Computed values

When diffusion of the pair of substitutional Ta and a vacancy on Al sites in bulk CsCl-type IrAl is calculated with PBEsol (remark: not checked against measurements), the E_mig is 4.22 eV.

We ran RPBE on diffusion of the interstitial H along the coincidence interface of Si-terminated CoSi2(111) with Ta-terminated WC-type TaN(0001) (periodic interface cell with 7:12 surface cells, 10.9° between the lattices, TaN strain -2.2% × -2.2%) (remark: the same calculation in r2SCAN missed its lab check; an idealized interface) and found that its migration barrier along [-101] is 1.08 eV, its migration barrier along [1-21] is 1.08 eV, its lowest activation energy for migration along the boundary minus that in the bulk is 0.87 eV and its migration barrier in the easiest direction minus the bulk's, plus the segregation energy is -0.32 eV.

We ran r2SCAN on interstitial Be diffusion in vanadium nitride V2N (space group P-31m, #162) (remark: not checked against measurements) and found that its activation energy for migration within the (001) plane is 1.79 eV, its barrier to long-range 3D migration is 2.16 eV and its highest saddle-point energy along the Be diffusion path relative to bulk Be is 4.47 eV.

We ran PBEsol on r2SCAN geometries on Nb vacancy hopping in niobium silicide NbSi2 (space group P6_222, #180) (diffusion of a constituent element) (remark: not checked against measurements; an upper bound; activation energies built on it missed their lab check) and found that its migration energy along [001] is 4.77 eV and its upper limit on the migration energy for diffusion in all three dimensions is 4.98 eV.

We ran optB86b-vdW on r2SCAN geometries on Y diffusion by exchange with a vacancy in hafnium nitride HfN (space group Fm-3m, #225) (replacing hafnium, with a hafnium-site vacancy as its partner) (remark: not checked against measurements; activation energies built on it missed their lab check) and found that its barrier to long-range 3D migration is 4.71 eV and its highest saddle-point energy for solute jumps, relative to the most stable solute–vacancy pair is 4.32 eV.

When vanadium diffusion by exchange with a vacancy in niobium carbide NbC (space group Fm-3m, #225) (replacing niobium, with a niobium-site vacancy as its partner) is calculated with RPBE on r2SCAN geometries (remark: not checked against measurements; the ideal crystal is unstable in this method; activation energies built on it missed their lab check), the barrier to long-range 3D migration is 4.35 eV and the highest saddle-point energy for solute jumps, relative to the most stable solute–vacancy pair is 3.54 eV.

When Cr migration by the vacancy mechanism in NbB2 (space group P6/mmm) (on Nb's site, paired with a vacancy of Nb) is calculated with RPBE on r2SCAN geometries (remark: not checked against measurements; activation energies built on it missed their lab check), the activation energy for migration within the (001) plane is 5.12 eV, the upper limit on the migration energy for diffusion in all three dimensions is 7.85 eV and the highest saddle-point energy for solute jumps, relative to the most stable solute–vacancy pair is 2.80 eV.

We ran r2SCAN on diffusion of the Mo self-interstitial along the coincidence interface of tetragonal MoSi2(110) with N-terminated TiN(111) (periodic interface cell with 4:9 surface cells, 0.1° between the lattices, TiN strain 0.9% × 0.6%) (remark: this method missed its lab check; an idealized interface) and found that its migration barrier along [-111] is 3.08 eV, its in-plane migration barrier perpendicular to [-111] is 3.08 eV, its lowest activation energy for migration along the boundary minus that in the bulk is 1.69 eV and its migration barrier in the easiest direction minus the bulk's, plus the segregation energy is -6.26 eV.

We ran RPBE on diffusion of the interstitial H along the coincidence interface of Al-terminated θ-CuAl2(001) with TiN(001) (periodic interface cell with 1:4 surface cells, 0° between the lattices, TiN strain 0.3% × 0.3%) (remark: the same calculation in r2SCAN missed its lab check; an idealized interface) and found that its migration barrier along [010] is 0.99 eV, its migration barrier along [-100] is 0.99 eV, its lowest activation energy for migration along the boundary minus that in the bulk is 0.87 eV and its migration barrier in the easiest direction minus the bulk's, plus the segregation energy is 0.52 eV.

When interstitial N diffusion in wurtzite BeO (path: the lowest for long-range travel, charge -3) is calculated with PBEsol (remark: not checked against measurements), the E_mig is 2.77 eV, the ΔV_m (> 0 if the migration barrier rises under compression) is 3.5 Å^3, the dE_m/dε for in-plane biaxial strain, (001) plane (ε > 0 in tension) is -17 meV/%, the (∂E_m/∂ε)_min over orientations, uniaxial stress along [100], tension positive is -36 meV/% and the maximum strain derivative of the migration barrier over orientations, uniaxial stress along [100] (tensile strain positive) is 48 meV/%.

When interstitial Nb diffusion in molybdenum silicide Mo3Si (space group Pm-3n, #223) is calculated with r2SCAN (remark: not checked against measurements), the barrier to long-range 3D migration is 1.69 eV, the highest saddle-point energy along the Nb diffusion path relative to bulk Nb is 9.08 eV, the E_int − E_min, with E_int for the true interstitial and E_min for the lowest-energy form, on a host site is 1.12 eV and the direct interstitial hopping barrier (no intermediate substitutional configuration) is 0.97 eV.

We ran optB86b-vdW on r2SCAN geometries on Sc diffusion by exchange with a vacancy in tantalum nitride TaN (space group P-62m, #189) (replacing tantalum, with a tantalum-site vacancy as its partner) (remark: not checked against measurements; activation energies built on it missed their lab check) and found that its activation energy for migration within the (001) plane is 3.84 eV, its upper limit on the migration energy for diffusion in all three dimensions is 4.05 eV and its highest saddle-point energy for solute jumps, relative to the most stable solute–vacancy pair is 2.53 eV.

We ran RPBE on r2SCAN geometries on Y diffusion by exchange with a vacancy in intermetallic OsAl (space group Pm-3m, #221) (replacing aluminum, with an aluminum-site vacancy as its partner) (remark: not checked against measurements; an upper bound; activation energies built on it missed their lab check) and found that its barrier to long-range 3D migration is 4.01 eV and its highest saddle-point energy for solute jumps, relative to the most stable solute–vacancy pair is 3.01 eV.

When Zr diffusion by exchange with a vacancy in tantalum boride TaB2 (space group P6/mmm, #191) (replacing tantalum, with a tantalum-site vacancy as its partner) is calculated with PBEsol on r2SCAN geometries (remark: not checked against measurements; activation energies built on it missed their lab check), the activation energy for migration within the (001) plane is 6.53 eV, the upper limit on the migration energy for diffusion in all three dimensions is 9.59 eV and the highest saddle-point energy for solute jumps, relative to the most stable solute–vacancy pair is 6.53 eV.

When interstitial Fe diffusion in W (space group Pm-3n, #223) is calculated with PBEsol on r2SCAN geometries (remark: not checked against measurements; activation energies built on it missed their lab check), the barrier to long-range 3D migration is 0.69 eV.

When diffusion of the Si vacancy along the coincidence interface of Si-terminated NiSi2(111) with N-terminated TiN(111) (periodic interface cell with 7:12 surface cells, 10.9° between the lattices, TiN strain -2.8% × -2.8%) is calculated with PBEsol (remark: the same calculation in r2SCAN missed its lab check; an idealized interface), the migration barrier along [-101] is 1.10 eV, the migration barrier along [1-21] is 1.10 eV, the lowest activation energy for migration along the boundary minus that in the bulk is -0.14 eV and the migration barrier in the easiest direction minus the bulk's, plus the segregation energy is -0.21 eV.

When Ni diffusion by exchange with a vacancy in Os (space group P6_3/mmc, #194) (replacing osmium, with an osmium-site vacancy as its partner) is calculated with r2SCAN (remark: not checked against measurements), the activation energy for migration within the (001) plane is 2.82 eV, the upper limit on the migration energy for diffusion in all three dimensions is 2.92 eV, the highest saddle-point energy for solute jumps, relative to the most stable solute–vacancy pair is 1.77 eV and the impurity–vacancy binding energy (positive if attractive) is 0.23 eV.

When interstitial Li diffusion in rhodium silicide RhSi (space group Pnma, #62) (cell setting with b < a < c) is calculated with r2SCAN (remark: not checked against measurements), the migration energy along [010] is 1.26 eV, the activation energy for migration within the (100) plane is 1.33 eV, the barrier to long-range 3D migration is 2.04 eV and the highest saddle-point energy along the Li diffusion path relative to bulk Li is 2.21 eV.

When diffusion of the O self-interstitial along the (-101) twin boundary in monoclinic HfO2 (charge -2) is calculated with DD-PBE0 (remark: the same calculation in r2SCAN missed its lab check; no finite-size charge correction; may depend on the cell's width), the migration barrier along [010] is 1.72 eV and the lowest activation energy for migration along the boundary minus that in the bulk is 0.88 eV.

We ran r2SCAN on the Nb–vacancy pair moving on the Sn sublattice in rutile SnO2 (path: the lowest for long-range travel along one line, charge -3) (remark: not checked against measurements) and found that its E_mig is 3.86 eV, its ΔV_m (> 0 if the migration barrier rises under compression) is 0.3 Å^3, its dE_m/dε for in-plane biaxial strain, (001) plane (ε > 0 in tension) is -34 meV/%, its (∂E_m/∂ε)_min over orientations, uniaxial stress along [100], tension positive is -110 meV/% and its maximum strain derivative of the migration barrier over orientations, uniaxial stress along [100] (tensile strain positive) is 96 meV/%.

We ran r2SCAN on diffusion of the pair of substitutional Cl and a vacancy on Si sites along the coherent interface of C54 TiSi2(001) with O-terminated α-quartz SiO2(0001) (1:1 commensurate surface cells, twist angle 0.1°, in-plane strains of -2.9% and -3.4% in SiO2, axes chosen so that a < b < c) (remark: this method missed its lab check; an idealized interface) and found that its migration barrier along [110] is 2.80 eV, its in-plane migration barrier perpendicular to [110] is 2.80 eV, its lowest activation energy for migration along the boundary minus that in the bulk is 1.65 eV and its migration barrier in the easiest direction minus the bulk's, plus the segregation energy is -2.11 eV.

We ran r2SCAN on interstitial W diffusion in tantalum nitride Ta4N5 (space group I4/m, #87) (remark: not checked against measurements) and found that its migration energy along [001] is 4.72 eV, its upper limit on the migration energy for diffusion in all three dimensions is 4.74 eV and its highest saddle-point energy along the W diffusion path relative to bulk W is 7.66 eV.

We ran r2SCAN on Cd diffusion by exchange with a vacancy in tantalum aluminum carbide Ta2AlC (space group P6_3/mmc, #194) (replacing aluminum, with an aluminum-site vacancy as its partner) (remark: not checked against measurements; activation energies built on it missed their lab check) and found that its activation energy for migration within the (001) plane is 0.69 eV and its highest saddle-point energy for solute jumps, relative to the most stable solute–vacancy pair is 0.55 eV.

We ran optB86b-vdW on r2SCAN geometries on interstitial Fe diffusion in iridium oxide IrO2 (space group P4_2/mnm, #136) (remark: not checked against measurements) and found that its migration energy along [001] is 0.34 eV, its barrier to long-range 3D migration is 1.92 eV and its highest saddle-point energy along the Fe diffusion path relative to bulk Fe is 2.56 eV.